At the vdW-DF-cx level, Nb2Mo (I4/mmm) (remark: doubtful: it includes the strain energy of another functional's geometry) shows an energy of formation of -0.10 eV/atom. At the HSE06 level, ordered ZnS0.2Te0.8 (I-4) shows an energy of formation of -0.67 eV/atom. At the HSE06+D3(BJ) level, Pt2S3Te (P3m1) (-1.5% biaxial strain in the (0001) plane) (remark: doubtful: it relaxed to a cell whose proportions differ from the given one's by over 8%) shows a volume of 18.1 Å³/atom. According to PBEsol, ordered Cd0.25Hg0.5Zn0.25Te (P-4m2) ((110) biaxial strain, ε = -2%) has an energy relative to the unstrained cell of 3.533 meV/atom and a mean in-plane stress, positive in tension of -0.910 GPa. According to vdW-DF3-opt1, Sr2ScAuO6 (Fm-3m) has a lowest optical phonon at the zone centre (negative if imaginary) of -156.6 cm⁻¹. According to r2SCAN, ordered KBeP0.5As0.5 (P-6m2) has a hole mass (harmonic mean over directions) of 0.367 m_e. At the r2SCAN level, Mg2GeO4 (Fd-3m) (+1.2% uniaxial strain along [001]) shows a lowest optical phonon at the zone centre (negative if imaginary) of 192.7 cm⁻¹, a mean lattice thermal conductivity at 300 K of 32.88 W/(m K), a lattice thermal conductivity across the c axis at 300 K of 33.15 W/(m K), a lattice thermal conductivity along the c axis at 300 K of 32.35 W/(m K) and a mean lattice thermal conductivity at 300 K with a single isotope of each element of 34.26 W/(m K). At the rVV10 level, PdGeTe4 (P2/m) (remark: doubtful: it relaxed to a cell whose proportions differ from the given one's by over 8%) shows a volume of 28.3 Å³/atom.